Simulation summary

BaRh(SO4)2 (#2) by r2SCAN => conduction-band effective mass 15° off the bc-plane normal 13 m0, conduction-band effective mass at 9° to the b direction 22 m0
Sr3Ru2O9 (#2) by r2SCAN => electron effective mass along a 7.5 m0, conduction-band effective mass at 9° to the b direction 12 m0